| Compound | Symmetry | System | Method | Remark | Result |
|---|---|---|---|---|---|
| GaxIn1−xSb (x = 0.244) | F-43m, cubic | randomly mixed alloy | r²SCAN+rVV10 | - | mixing energy 9.4 meV/atom; interaction parameter 0.102 eV per shared site; density 5.67 g/cm³; volume above Vegard's law 0.0 % |
| Ni0.333Zn2.667V2O8 | Cmce | random alloy | r²SCAN+U | - | mixing energy 0.2 meV/atom; interaction parameter 0.010 eV per shared site; net spin moment 0.00 μB/atom; density 4.91 g/cm³; volume above Vegard's law 0.0 % |
| NiWxMo1−xO4 (x = 0.25) | P2/c, monoclinic | randomly mixed alloy | r²SCAN+U | - | mixing energy -0.2 meV/atom; interaction parameter -0.005 eV per shared site; net spin moment 0.00 μB/atom; density 6.26 g/cm³; volume above Vegard's law -0.1 % |
| MgxZn1−xSiAs2 (x = 0.367) | I-42d, tetragonal | randomly mixed alloy | DFT-r2SCAN | - | mixing energy 8.7 meV/atom; interaction parameter 0.150 eV per shared site; density 4.27 g/cm³; volume above Vegard's law 0.0 % |
| Al2.5Co1.5C3 | R-3m, rhombohedral | randomly mixed alloy | DFT-r2SCAN | One of its two starts of the spins gave no result, and may have been far lower, so its energies are only upper limits | mixing energy 209.7 meV/atom; interaction parameter 1.566 eV per shared site; density 4.23 g/cm³; volume above Vegard's law 2.1 % |
| Sr3V0.5P1.5O8 | R-3m, rhombohedral | randomly mixed alloy | DFT-r2SCAN | - | mixing energy 2.2 meV/atom; interaction parameter 0.077 eV per shared site; density 4.51 g/cm³; volume above Vegard's law 0.0 % |
| CuxAg1−xAlTe2 (x = 0.25) | I-42d, tetragonal | randomly mixed alloy | r²SCAN+rVV10 | - | mixing energy 4.5 meV/atom; interaction parameter 0.096 eV per shared site; density 5.35 g/cm³; volume above Vegard's law -0.1 % |
| LuNixMn1−xO3 (x = 0.25) | P21/c, monoclinic | randomly mixed alloy | r²SCAN+U | - | mixing energy -32.5 meV/atom; interaction parameter -0.867 eV per shared site; net spin moment 0.65 μB/atom; density 8.61 g/cm³; volume above Vegard's law -0.7 % |
| BaSrIn2O5 | Ima2, orthorhombic | randomly mixed alloy | DFT-r2SCAN | - | mixing energy 4.3 meV/atom; interaction parameter 0.078 eV per shared site; density 6.04 g/cm³; volume above Vegard's law 0.1 % |
| TixSc1−xRh3 (x = 0.75) | Pm-3m, cubic | randomly mixed alloy | DFT-r2SCAN | - | mixing energy 3.8 meV/atom; interaction parameter 0.081 eV per shared site; density 10.44 g/cm³; volume above Vegard's law 0.0 % |
| Cu2Hg0.25Fe0.75SiS4 | Pmn21, orthorhombic | randomly mixed alloy | DFT-r2SCAN | - | mixing energy 2.9 meV/atom; interaction parameter 0.125 eV per shared site; net spin moment 0.00 μB/atom; density 4.28 g/cm³; volume above Vegard's law 0.0 % |
| VxSc1−xB2 (x = 0.25) | P6/mmm, hexagonal | randomly mixed alloy | DFT-r2SCAN | - | mixing energy -2.7 meV/atom; interaction parameter -0.044 eV per shared site; density 4.01 g/cm³; volume above Vegard's law -0.6 % |
| Bi0.5Sb1.5S3 | Pnma | random alloy | r²SCAN+rVV10 | - | mixing energy 0.3 meV/atom; interaction parameter 0.004 eV per shared site; density 5.12 g/cm³; volume above Vegard's law 0.1 % |
| (NbxFe1−x)2O5 (x = 0.75) | C2/c, monoclinic | randomly mixed alloy | DFT-r2SCAN | - | mixing energy 43.2 meV/atom; interaction parameter 0.806 eV per shared site; density 5.19 g/cm³; volume above Vegard's law 0.4 % |
| ScxBi1−xVO4 (x = 0.125) | I41/amd, tetragonal | randomly mixed alloy | DFT-r2SCAN | - | mixing energy 8.7 meV/atom; interaction parameter 0.476 eV per shared site; density 6.00 g/cm³; volume above Vegard's law 0.1 % |
| Mo0.95Zr0.05Se2 | R3m | random alloy | r²SCAN+rVV10 | - | mixing energy 15.1 meV/atom; interaction parameter 0.952 eV per shared site; net spin moment 0.00 μB/atom; density 6.77 g/cm³; volume above Vegard's law -0.7 % |